With PBE+D3(BJ), we obtain for MoTaS2Te2 (P3m1) (under 3 GPa) a volume of 20.1 A^3/atom. Calculations on Al2InScN4 (P2/m) (+2.4% [001]/[010] shear strain) with PET-OMAD-S (machine-learned potential) yield a strain energy per atom of 2.898 meV atom⁻¹ and a τ of 3.848 GPa. With GGA-PBE, we obtain for double perovskite Cs2AgAsCl6 (Fm-3m) a volume of 29.5 A^3/atom. Calculations on FePt (R-3m) with revTPSS yield a mean density of states in a window of roughly ±0.2 eV centred on E_F of 0.742 states/eV per atom, a mean Fermi velocity ⟨v_F⟩ of 4.598 10⁵ m/s, a spin polarisation of the electronic states near the Fermi level of -51.87 % and a largest on-site spin moment of 2.870 μ_B. In experiments on FePt (chemically ordered), the ordered moment is 2.8 μB (for Fe, neutron diffraction). Calculations on Hf2PbSrO6 (P4/mmm) with MACE-MPA-0 (machine-learned potential) yield a C44 of 74.90 GPa, a Poisson's ratio (Hill) of 0.272, a longitudinal sound velocity v_l (polycrystalline) of 5.760 km s⁻¹, a polycrystalline transverse sound velocity of 3.221 km s⁻¹ and a Debye temperature Θ_D from the average sound velocity of 440.1 K. With LDA, we obtain for ordered Ti0.5Zr0.5N (P-6m2) (remark: doubtful) a mean Fermi velocity ⟨v_F⟩ of 4.338 10⁵ m/s. With GGA-PBEsol, we obtain for La3Si2F (P-4m2) a cell parameter a of 4.167 angstrom, a c-axis length of 9.110 angstrom, a crystallographic density D_x of 5.163 g/cm³ and a mean nearest-neighbor separation of 2.738 angstrom. Calculations on wurtzite MgSe (+3.6% [0001]/[11-20] shear strain) with HSEsol yield a computed energy band gap of 3.47 eV. In experiments on unstrained MgSe (zinc blende, F-43m), the band gap is 4.05 eV (300 K). With GGA-PBEsol, we obtain for Sc2V2GeSi (P4mm) (-2% uniaxial strain along [100]) a magnetic moment per atom of 0.10 Bohr magnetons per atom. With rev-vdW-DF2, we obtain for AlB3N4 (P-6m2) (under 4 GPa) a mean density of states in a window of roughly ±0.4 eV centred on E_F of 0.162 states/eV per atom. With WC, we obtain for WVHf2Si4 (Pmmm) a mean density of states in a window of roughly ±0.2 eV centred on E_F of 0.713 states/eV per atom. Calculations on FeCo2Ga (Cmmm) (+3% biaxial strain in the (001) plane) with GGA-PBEsol yield a distance from iron to the furthest atom in its first coordination sphere of 2.474 angstrom and a perpendicular strain ε_⊥ along the (001) normal of -3.493 %.